Formula  Space group  System  Theory  Computed VBM–CBM gap [eV]  experiment
cubic Sr$_2$Ta$_2$O$_7$  Fd$\bar{3}$m, cubic  on the lattice of Ca2Ta2O7  HSE06@PBE  3.55  unstrained Sr2Ta2O7 (Cmcm): band gap = 4.6 eV (powder)
BiTaO4  P-4m2  -  DFT (PBE)  1.15  BiTaO4 (phase not stated): band gap = 2.6 eV